DFT results

compound, space group, case, observed, theory, remark, result
Y₃BiCl₁₂, "Im-3m, no. 229", -, -, r2SCAN meta-GGA, -, formation energy -2.17 eV per atom
TiVN2, P4/mmm, "(110) surface, 4.1 Å film", -, GGA-PBEsol, -, mean distance to the nearest neighbour 2.019 Å; distance between the film's outermost nuclei 2.221 Å; shortest distance between two atoms 1.983 Å
NiAl, C2/m, "(100) surface, 16.0 Å film", -, r2SCAN meta-GGA, -, surface energy 2.13 J/m²
kalsilite (KAlSiO₄), "P6₃, no. 173", "substitutional nitrogen impurity at the oxygen site (N_O) (2-fold site), 12.5% N", -, GGA-PBE, -, net spin moment of the cell 1 μB; largest spin moment on one atom 0.782 μB
L10 PdPt, P4/mmm, "(101) surface, 4.6 Å film", -, GGA-PBE, -, surface energy 1.45 J/m²
FeCo₄, "I4/mmm, no. 139", "(110)-oriented surface, 5.2 Å film", -, revPBE, -, work function 4.22 eV
PdPb₂, "I4/mcm, no. 140", "(101)-oriented surface, 4.4 Å film", -, r2SCAN meta-GGA, doubtful: it includes the strain energy of another functional's geometry, surface energy 0.53 J/m²
quartz (SiO₂), "P3₂21, no. 154", "(0001)-oriented surface, 5.5 Å film", "SiO2 (quartz, P3121): mean surface energy = 0.78 J/m² (powder)", SevenNet-l3i5 (machine-learned potential), -, surface energy 2.20 J/m²
Ta₃CrTe₃Se₅, -, ultrathin sheet, -, r2SCAN meta-GGA, -, magnetic moment 0.10 μB per atom
PtPdSi, "Amm2, no. 38", -, -, GGA-PBEsol, -, volume 14.1 Å³ per atom
TiSiO₄, "P2/c, no. 13", "(001)-oriented surface, 4.5 Å film", -, GGA-PBEsol, -, calculated band gap 1.50 eV
WTe₂, "Pmn2₁, no. 31", "ultrathin sheet, 2 layers", -, PBE+D3(BJ), -, cleavage energy 0.58 J/m²
CdZnSe2, R3m, "(11-20) surface, 4.1 Å film", -, HSE06@PBE, -, ionization energy 6.39 eV
Hf₂CrN₃, "P-3m1, no. 164", -, -, GGA-PBE, -, magnetic moment 0.32 μB per atom
FeCo₂Ni₄, "R-3m, no. 166", "(11-20)-oriented surface, 6.1 Å film", -, GGA-PBEsol, -, surface energy 2.75 J/m²
GaAlNP, "P3m1, no. 156", "(11-20)-oriented surface, 3.5 Å film", -, LAK, doubtful: it includes the strain energy of another functional's geometry, surface energy 0.40 J/m²
NbWSSe₃, "P3m1, no. 156", "neutral niobium vacancy (V_Nb), 24-atom cell", -, DFT-LDA, -, density of states within about 0.4 eV of the Fermi level 0.293 states/eV per atom
Cs₂AgCuO₂, "C2/m, no. 12", "(010)-oriented surface, 5.9 Å film", -, revPBE, -, ionization energy 1.73 eV
Cd₄Te₃Se, "P6₃mc, no. 186", -, -, PET-MAD-S 1.6+D3(BJ) (machine-learned potential), -, volume 33.0 Å³ per atom
WO3, Pm-3m, "neutral O vacancy, 32-atom cell", -, DFT-LDA, doubtful, net spin moment of the cell 0.421 μB; largest spin moment on one atom 0.088 μB
Mg₇La, "P4/mmm, no. 123", "neutral native magnesium interstitial (Mgᵢ), under +2% of biaxial strain in the (001) plane, 64-atom cell", -, GGA-PBEsol, -, largest shift of a host atom 1.221 Å
CaHgOS, "P6₃mc, no. 186", "substitutional fluorine impurity at the oxygen site (F_O), under +1.6% of biaxial strain in the (0001) plane (on the ordered crystal's own axes), 12.5% F", -, GGA-PBEsol, -, lattice constant a 3.895 Å; lattice constant c 12.16 Å; mean distance from the doped site to its 4 nearest neighbours 2.558 Å; change in volume per atom 1.274 %
Hf4ZrS10, C2/m, "sheet, 2 layers", -, PBE+D3(BJ), -, electron affinity 5.25 eV
Mo₂S₃Se, "C2/m, no. 12", "ultrathin sheet, 2 layers", -, DFT-LDA, -, cleavage energy 0.37 J/m²